{"formula": "m-HfO2 (101) slab in vacuum (P21/c, 7 cation layers)", "case": "pristine surface", "xc": "r²SCAN+rVV10", "remark": "the same calculation in HSE06 missed its lab check; the k-mesh can miss a band edge", "ionisation energy (from the bulk band edge, mean of both faces) [eV]": 6.35}
{"formula": "hydroxylated α-cristobalite SiO2(101) with 4.9 single silanols per nm²", "case": "etch step H(g) → H (on its neighbour O), with none of the surface's bonds parted (the first reaction of H• near the Si-O back bond of (*O)2(*S)SiF; S in place of one of the site's O neighbours), in-plane supercell area: 1.63 nm2", "xc": "HSE06-D3(BJ)//r²SCAN+rVV10", "remark": "this method missed its lab check on barriers; another bond may react more easily; semilocal DFT tends to lower or remove radicals' barriers", "activation barrier (from the adsorbed state) [eV]": 1.63, "transition-state energy (relative to the separated reactants) [eV]": 1.60, "reverse barrier [eV]": 0.78, "overall barrier (largest rise from any state to a later one) [eV]": 1.63}
{"formula": "dissociation of Ru(acac)2* into Ru(acac)* and acac* on the Ru(10-15) surface", "case": "acac: acetylacetonate", "xc": "harmonic transition-state theory on r²SCAN+rVV10//rev-vdW-DF2", "remark": "the same calculation in rev-vdW-DF2 missed its lab check on barriers; the barrier may be too low, as DFT didn't follow the whole path", "log10 of the forward rate constant in s⁻¹ (200 °C)": 8.6, "log10 of the forward rate constant in s⁻¹ (300 °C)": 9.2, "log10 of the forward rate constant in s⁻¹ (400 °C)": 9.7, "log10 of the backward rate constant in s⁻¹ (300 °C, per site at unit coverages)": 3.9}
{"formula": "the reaction N2* → 2 N* on Rh(111) precovered with 9.9 O per nm²", "case": "1.01 nm² cell", "xc": "optB88-vdW//rev-vdW-DF2", "remark": "the same calculation in rev-vdW-DF2 missed its lab check on clean surfaces' barriers; the barrier may be too high, as the path starts above the reactants' lowest state; the layer rearranges into a higher form than its reference, and a lower one may exist; the search may have missed a lower arrangement of the layer; it binds differently on the clean surface", "energy of the transition state less that on the clean surface, both relative to the gas [eV]": 2.09}
{"formula": "heavily gallium-doped 4H-SiC (P6_3mc) with 1.56% silicon-site substitution (7.6×10²⁰ cm⁻³)", "case": "ordered array of neutral impurities on hexagonal (h) sites, 4 nearest-neighbor C, pure host's r2SCAN lattice, local symmetry 3m, spin-orbit coupling neglected", "xc": "TASK on r²SCAN geometries", "remark": "the same calculation in HSE06 missed its lab check; another form is close in energy, and other methods may prefer it", "optical effective mass along c (undoped host with as many holes in rigid bands) [m_e]": 0.990, "optical effective mass perpendicular to c (undoped host with as many holes in rigid bands) [m_e]": 1.08}
{"formula": "amorphous In-Ga oxide (In:Ga = 1:2)", "case": "O atom (bonded to 2 In and 1 Ga at 1.87 to 2.16 Å), defect-free, quenched sample 1", "xc": "r²SCAN with semicore states", "remark": "such values missed their lab check; a learned potential made the glass", "quadrupole coupling C_Q of ¹⁷O [MHz]": 5.69}
{"formula": "reaction Si3H8* + I* → SiH3SiH2SiH2* + HI* on Si-terminated ZrSi2(021) (axes c < a < b)", "xc": "rev-vdW-DF2", "remark": "this method missed its lab check; a pose with a barely broken bond is lower; the barrier may be too low, as DFT didn't follow the whole path", "activation barrier from the separately adsorbed reactants [eV]": 1.46}
{"formula": "wurtzite ZnO", "sg": "P63mc", "case": "Li_Zn defect, BTE-RTA, T = 300 K, q = -1, n_def = 1e20 cm⁻³, carrier-phonon scattering not included", "xc": "PBEsol (partly with r²SCAN force constants) + T-matrix and Boltzmann transport", "remark": "the same calculation in r2SCAN missed its lab check on dopants that give free carriers; the defect's scattering is probably a little low", "phonon frequency (below which 50% of the heat is carried) [THz]": 1.9, "phonon mean free path (below which 50% of the heat is carried) [nm]": 140}
{"formula": "the reaction CHCHCHCHCHCH* → 2 CHCHCH* on Cu(111)", "xc": "r²SCAN+rVV10//rev-vdW-DF2", "remark": "the same calculation in rev-vdW-DF2 missed its lab check", "activation barrier from the adsorbed reactant [eV]": 1.57}
{"formula": "MgO", "sg": "Fm-3m", "case": "interstitial Ga, in the lowest form on its migration path", "xc": "GGA-PBEsol", "remark": "a rival form or path lies close; not checked against measurements", "relaxation volume (charge +1, Fermi level at the valence band top) [Å³]": 29.9, "relaxation volume (charge +1, Fermi level at the conduction band bottom) [Å³]": 39.7}
{"formula": "aqueous conversion of [MoO2F(OH)3]³⁻ (distorted octahedral, doublet) to [MoO3F(OH)]³⁻ (trigonal bipyramidal, doublet)", "case": "reaction balanced with liquid water", "xc": "PBE0-D3(BJ)/SMD//B3LYP-D4 with no outer waters", "remark": "not checked against measurements", "standard Gibbs energy change at 25 °C [kJ/mol]": 12.8}
{"formula": "a-InGaZnO4 cooled at a rate of 3 × 10¹² K/s", "case": "O atom (neighbours Zn at 1.87 Å (which has 3 O), Ga at 1.94 Å (5 O), In at 2.16 Å (6 O), In at 2.56 Å (5 O); 2.57 Å from the defect) at an O vacancy (charge +1; the missing O was bonded to 2 In and 1 Zn; nearest metals Zn at 1.9 Å, In at 2.0 Å, In at 2.0 Å, Ga at 3.3 Å and Zn at 3.6 Å)", "xc": "r²SCAN", "remark": "not checked against measurements; a learned potential made the glass; this form is never the stable one in HSE06", "isotropic ¹⁷O hyperfine coupling [MHz]": -48.6, "principal ¹⁷O hyperfine value (smallest in size) [MHz]": -39.5, "principal ¹⁷O hyperfine value (middle in size) [MHz]": -39.9, "principal ¹⁷O hyperfine value (largest in size) [MHz]": -66.4}
{"formula": "amorphous Al2O3 with 7.2 OH per nm²", "case": "reaction OH* + CF3C2H4SH → C3H4F3S* + H2O, 1.11 nm² cell", "xc": "rev-vdW-DF2//r²SCAN+rVV10", "remark": "r2SCAN+rVV10 missed its lab check on barriers; a lower path may exist; one patch of a glass that a learned potential made; the slab has a lower form", "activation barrier (from the adsorbed state) [eV]": 0.88, "transition-state energy (relative to the separated reactants) [eV]": 0.03}
{"formula": "gaseous InH2(NH2)", "case": "name: amidodihydridoindium", "xc": "ωB97M-V//ωB97X-D3(BJ)", "In 5p share of the extra electron's orbital in the relaxed anion [%]": 58, "In 5s share of the extra electron's orbital in the relaxed anion [%]": 17, "N 2p share of the extra electron's orbital in the relaxed anion [%]": 10, "H 1s share of the extra electron's orbital in the relaxed anion [%]": 9, "share of the extra electron's orbital in the relaxed anion that lies outside the free atoms' occupied shells [%]": 6, "root-mean-square radius of the extra electron's orbital in the relaxed anion [Å]": 2.3}
{"formula": "short-circuited CoAl(001)/Al0.67Sc0.33N(0001)/CoAl(001) capacitor with a wurtzite film and Al-terminated electrodes", "case": "t = 8 cation layers, ordered zigzag chains of minority cations, CoAl (CsCl type) strained to film, monodomain, abrupt interfaces", "xc": "r²SCAN+rVV10", "remark": "this method missed its lab check; sensitive to spin; includes any change in the interface's bonding", "change in the electron barrier on polarization switching (pointing away from the electrode minus toward it) [eV]": -0.91, "change in the electron barrier on polarization switching (pointing away from the electrode minus toward it, scaled to a thick film) [eV]": -0.85, "effective screening length [Å]": -0.035}
{"formula": "monoclinic HfZrO4", "sg": "Pc", "case": "H_i-C_O complex, polar orthorhombic phase, Hf and Zr in alternate (001) planes, charge 0, spin 1/2, on the O site with 2 Hf and 1 Zr at a mean 2.11 Å, about C1 symmetry, nucleus: Zr with 6 O at 2.05 to 2.29 Å and 1 C at 2.30 Å, 2.3 Å from the atom with the most spin", "xc": "DD-PBE0 on HSE06 geometries", "remark": "this charge is never the stable one; the isotropic part is numerically unsure by about 3 MHz; the isotropic part lacks core polarization", "isotropic ⁹¹Zr hyperfine coupling a [MHz]": -60.1}